Calculated properties

Crystal	System	Method	Remark	net Ir GPC at 200 °C [atoms/nm²]
Ir(CH2CHCHCH2)Cp/O2 thermal ALD process for Ir on Ir(211)	doses: 10 Pa for 2 s then 100 Pa for 10 s, with 5 s purges	a mean-field microkinetic model on r²SCAN+rVV10//rev-vdW-DF2 (worse than guessing on published processes)	this model missed its lab check; every site acts as a step edge in the model; the precursor already loosens a ligand as it lands; the model has no sink for the precursor's carbon, so any that stays limits growth; crowding rests on a rough rule; no growth of Ir, with solid IrO2 favoured; that may be false, as this functional puts deposition too far uphill; not yet steady	0.0082